{"compound": "CdZnGe2AsP3", "space_group": "P1, no. 1", "method": "r2SCAN meta-GGA", "shear modulus [GPa]": 43, "Young's modulus [GPa]": 109}
{"compound": "zinc tin nitride", "space_group": "Pmc21, no. 26", "method": "DD-RSH-CAM", "calculated fundamental gap at the DD-RSH-CAM level [eV]": 1.41}
{"compound": "CuBe3AlO5", "space_group": "P63mc, no. 186", "method": "r2SCAN meta-GGA", "E_f [eV per atom]": -2.7}
{"compound": "antimony selenide", "space_group": "P-3m1, no. 164", "method": "r²SCAN+rVV10", "density [g/cm^3]": 5.77, "decomposition energy (negative if stable) [meV per atom]": 22, "atomisation energy per atom [eV per atom]": 3.01, "observed": "Sb2Se3 (Pnma): density 5.848 g/cm³, cohesive energy 2.82 eV per atom (heats of formation)"}
{"compound": "Mg4ZnS5", "space_group": "R3m", "method": "HSE06 hybrid DFT", "E_f [eV per atom]": -1.4}
{"compound": "ReIrSi2", "space_group": "P21, no. 4", "method": "r2SCAN meta-GGA", "density [g/cm^3]": 13.17, "decomposition energy (negative if stable) [meV per atom]": 105, "atomisation energy per atom [eV per atom]": 6.43, "density of states at the Fermi level [per eV per atom]": 0.09}
{"compound": "HfZr2Pd", "space_group": "Cmcm, no. 63", "method": "DFT (PBEsol)", "cell volume per atom [Å³/atom]": 20}
{"compound": "germanium selenide", "space_group": "P63mc, no. 186", "system": "wavelength: 248", "method": "HSE06 with independent particles, at long wavelengths", "long-wavelength refractive index (HSE06-IPA)": 2.42, "static-limit birefringence Δn(0) at the HSE06 independent-particle level": 0.464, "observed": "GeSe (Pnma): refractive index 4.25 (at 589 nm)"}